First-principles data

## Ag at the Cu/α-Al2O3 coincidence phase boundary, (111) plane of Cu against the O-terminated (0001) plane of α-Al2O3, preferred site, area per solute 0.72 nm², surface cell ratio 13:4, relative rotation 13.9°, residual Al2O3 strain -4.2% / -4.2%
r²SCAN results
remark: an idealized interface, with no sites tried inside the Al2O3; the host has moments that may be an artifact
minimum Ag-Cu distance from the solute: 2.42 Å
Bader charge on the Ag solute atom: -0.13 e
Voronoi volume of the Ag solute: 12.9 Å³